Computed values

| Crystal | Symmetry | System | Theory | Mean atomic volume [A^3/atom] |
|---|---|---|---|---|
| hexagonal W3Se2Te4 | P-6m2 | under biaxial strain of -1% in the (0001) plane | r2SCAN+rVV10 | 24.4 |